Simulation summary

TiN(100) (clean surface), tetrakis(dimethylamido)zirconium adsorbed on a full inhibitor layer of bis(dimethylamino)dimethylsilane (bound by SiMe2(NMe2)2 → SiC4H12N* + C2H6N*; 1.1 per nm²), 1.78 nm² cell by r²SCAN+rVV10 (remark: not checked against measurements) -> adsorption energy for molecular (undissociated) adsorption, negative if favourable -0.87 eV
W(110) (clean surface), CF3C2H4SH adsorbed, 1.13 nm² cell by RPBE//r²SCAN+rVV10 (remark: not checked against measurements) -> adsorption energy for molecular (undissociated) adsorption, negative if favourable -0.76 eV
methylated amorphous SiO2 with 2.8 Si-CH3/nm² and 1.4 OH/nm² (model of SiOCH), tricarbonyl(trimethylenemethane)ruthenium adsorbed on a full inhibitor layer of HCOOH (bound by HCOOH + OH* → CHO2* + H2O; 1.4 per nm²), 1.45 nm² cell by optB88-vdW//r²SCAN+rVV10 (remark: not checked against measurements; one patch of a glass that a learned potential made; the slab may have a lower form) -> adsorption energy for molecular (undissociated) adsorption, negative if favourable -0.66 eV
Cu(111) (clean surface), tricarbonyl(trimethylenemethane)ruthenium adsorbed on a full inhibitor layer of benzotriazole (bound by benzotriazole → C6H4N3* + ½ H2; 4.7 per nm²), 1.48 nm² cell by rev-vdW-DF2//r²SCAN+rVV10 (remark: not checked against measurements) -> adsorption energy for molecular (undissociated) adsorption, negative if favourable -0.36 eV
β-Si3N4(0001) with 6.0 OH and 6.0 NH per nm², HfCl4 adsorbed, 1.50 nm² cell by HSE06-D3(BJ)//r²SCAN+rVV10 (remark: not checked against measurements; includes a surface proton's move; the slab has a lower form) -> adsorption energy for molecular (undissociated) adsorption, negative if favourable -1.66 eV
Ru(0001) (clean surface), RuO4 adsorbed on a full inhibitor layer of acetylacetone (enol) (bound by Hacac → C5H7O2* + ½ H2; 2.5 per nm²), 1.57 nm² cell by rev-vdW-DF2//r²SCAN+rVV10 (remark: not checked against measurements; its electronic state is in doubt) -> adsorption energy for molecular (undissociated) adsorption, negative if favourable -1.41 eV
a-HfO2 with an OH site density of 6.7 sites/nm², tetrakis(dimethylamido)hafnium adsorbed on a full inhibitor layer of chlorotrimethylsilane (bound by SiMe3Cl + H* → SiC3H9* + HCl; 2.5 per nm²), less one molecule per cell,, 1.19 nm² cell by rev-vdW-DF2//r²SCAN+rVV10 (remark: not checked against measurements; one patch of a glass that a learned potential made) -> adsorption energy for molecular (undissociated) adsorption, negative if favourable -0.92 eV
a-Al2O3 with an OH site density of 7.2 sites/nm², MoO2Cl2 adsorbed on a full inhibitor layer of ethanethiol (bound by EtSH + OH* → C2H5S* + H2O; 4.5 per nm²), less one molecule per cell,, 1.11 nm² cell by ωB97M-V//r²SCAN+rVV10 (remark: not checked against measurements; one patch of a glass that a learned potential made; the slab has a lower form) -> adsorption energy for molecular (undissociated) adsorption, negative if favourable -1.16 eV